| Compound | Space group | Method | Result |
|---|---|---|---|
| MoNi3P2 | Pmc21, #26 | r2SCAN | ħω_p 2.05 eV; root-mean-square Fermi velocity 2.15 ×10⁵ m/s; ρ·λ 27.6 ×10⁻¹⁶ Ω m²; minimum unscreened plasma frequency 1.20 eV; ħω_p (max) 2.74 eV; ρλ product along the best axis 16.8 ×10⁻¹⁶ Ω m² |
| Bi(SO3)F | P21/m | r2SCAN+SOC | VB spin splitting 0.00 meV; valence-band spin-splitting coefficient α 0.00 eV Å; energy separation of the spin-split conduction bands 0.00 meV; spin-splitting coefficient α for conduction electrons 0.00 eV Å |
| Al4CaPd2Sc | Amm2, #38 | r2SCAN | mean atomic volume 18 Å^3/atom |
| MgTaF6 | P-1 | r2SCAN | average Bader charge of Mg 1.81 e; average Bader charge of Ta 2.84 e; average Bader charge of F -0.77 e |
| hexagonal CoO | - | r2SCAN+U | hole effective mass in the ab plane 6.4 mₑ; c-axis hole mass mh,c 2.0 mₑ |
| Ag2CeCl8Pb | P2/m, #10 | r2SCAN+rVV10 | electron occupation of the 4d subshell per silver atom 9.9; centre of gravity of the occupied Ag 4d states with respect to the top of the valence band -1.99 eV; electron occupation of the 6s subshell per lead atom 2.0; centre of gravity of the occupied Pb 6s states with respect to the top of the valence band -6.55 eV; electron occupation of the 6p subshell per lead atom 1.2; electron occupation of the 5d subshell per cerium atom 1.9 |
| Zr5MnZn4 | P4/mmm | r2SCAN | heat of formation -0.3 eV atom⁻¹ |
| PtSn2Sr | Immm, #71 | r2SCAN | spectral width of the indefinite-permittivity range 0.00 eV; mean imaginary dielectric constant ε₂ due to interband transitions at wavelengths of 800 to 2500 nm 28 |